pristine cobalt (0001) substrate, C atom (in C5MoO5; bonded to O and Mo, and to 2 Co of the surface) of the adsorbed product of the step Mo(CO)6 → Mo(CO)5* + CO*, coverage 1.19 per nm² by RPBE ΔSCF on r²SCAN+rVV10 geometries (remark: not checked against measurements; the product may have lower forms) => core-level C 1s binding-energy shift (relative to C bonded to O and Mo in gaseous hexacarbonylmolybdenum, after adding the adsorbate-free surface's work function) -2.85 eV
α-cristobalite SiO2(101) with OSiMe3 and OH coverages of 2.4 and 2.4 nm⁻², C atom (bonded to 3 H and Al) of intact adsorbed AlMeCl2, coverage 0.61 per nm² by r²SCAN ΔSCF on r²SCAN+rVV10 geometries (remark: not checked against measurements; one of several forms of this termination) => core-level C 1s binding-energy shift (relative to C bonded to 3 H and Al in gaseous AlMeCl2) -2.05 eV, initial-state part of the C 1s shift (relative to C bonded to 3 H and Al in gaseous AlMeCl2) -1.19 eV, final-state (screening) part of the C 1s shift (relative to C bonded to 3 H and Al in gaseous AlMeCl2) -0.86 eV
hydroxylated α-Al2O3(0001) (15.3 bridging OH/nm²), C atom (in C2CoO2; bonded to O and Co; one of 2 alike) of the adsorbed product of the step O-H* + CoCp(CO)2 → O-Co(CO)2* + CpH, coverage 0.73 per nm² by r²SCAN ΔSCF on r²SCAN+rVV10 geometries (remark: not checked against measurements; the product may have lower forms; less sure, as electrons probably drifted into a level that the hole pulls down) => core-level C 1s binding-energy shift (relative to C bonded to O and Co in gaseous CoCp(CO)2) -1.44 eV, final-state (screening) part of the C 1s shift (relative to C bonded to O and Co in gaseous CoCp(CO)2) -0.73 eV
HfO2(-111) (monoclinic, hydroxylated, 2.3 terminal OH + 2.3 bridging OH + 2.3 H2O per nm²), C atom (in C2H6Ga; bonded to 3 H and Ga; one of 2 alike) of the adsorbed product of the step O-H* + GaMe3 → O-GaMe2* + CH4, coverage 0.76 per nm² by PBEsol ΔSCF on r²SCAN+rVV10 geometries (remark: not checked against measurements; the product may have lower forms) => core-level C 1s binding-energy shift (relative to C bonded to 3 H and Ga in gaseous GaMe3) -0.99 eV
clean (100) surface of germanium with p(2×2) ordering of buckled dimers, C atom (bonded to H, 2 C and Ru; one of 9 alike) of intact adsorbed RuCp2, coverage 0.78 per nm² by PBEsol ΔSCF on r²SCAN+rVV10 geometries (remark: not checked against measurements; partly dissociated, with a bond stretched by over 18%) => core-level C 1s binding-energy shift (relative to C bonded to H, 2 C and Ru in gaseous RuCp2) -0.49 eV
0.5 ML O(3-fold hollow)/Mo(110)-(2×1), C atom (bonded to 3 H and C; one of 2 alike) of intact adsorbed iPrOH, coverage 0.89 per nm² by PBEsol ΔSCF on r²SCAN+rVV10 geometries (remark: not checked against measurements; the hole is probably overscreened in this small cell) => core-level C 1s binding-energy shift (relative to C bonded to 3 H and C in gaseous iPrOH, a mean over 2 such atoms, after adding the adsorbate-free surface's work function) -0.20 eV
clean AlN(10-10) surface, C atom (in C9H24HfN3; bonded to 3 H and C; one of 3 alike) of reacted Hf(NEtMe)4 (split into C9H24HfN3 (on Al and N) and C3H8N (on Al)), coverage 0.59 per nm² by r²SCAN ΔSCF on r²SCAN+rVV10 geometries (remark: not checked against measurements; other products may be lower) => core-level C 1s binding-energy shift (relative to C bonded to 3 H and C in gaseous Hf(NEtMe)4) 0.05 eV, initial-state part of the C 1s shift (relative to C bonded to 3 H and C in gaseous Hf(NEtMe)4) 1.34 eV, final-state (screening) part of the C 1s shift (relative to C bonded to 3 H and C in gaseous Hf(NEtMe)4) -1.29 eV
pristine iridium (111) substrate, C atom (bonded to H and 2 C, and to Ir of the surface; one of 3 alike) of intact adsorbed HfCp(NMe2)3, coverage 0.98 per nm² by r²SCAN ΔSCF on r²SCAN+rVV10 geometries (remark: not checked against measurements; partly dissociated, with a bond stretched by over 18%) => core-level C 1s binding-energy shift (relative to C bonded to H, 2 C and Hf in gaseous HfCp(NMe2)3, after adding the adsorbate-free surface's work function) -0.75 eV, initial-state part of the C 1s shift (relative to C bonded to H, 2 C and Hf in gaseous HfCp(NMe2)3, after adding the adsorbate-free surface's work function) 1.79 eV, final-state (screening) part of the C 1s shift (relative to C bonded to H, 2 C and Hf in gaseous HfCp(NMe2)3, after adding the adsorbate-free surface's work function) -2.54 eV